Simulation summary

According to the study of a defect (r2SCAN, against HSE06's band edges, with one trapped carrier's self-interaction removed), Cu on Zn's site in NaLiZnTe2 (P3m1) has an energy of formation of the defect with the Fermi energy at the gap centre, in the growth limit that favours it of 0.06 eV.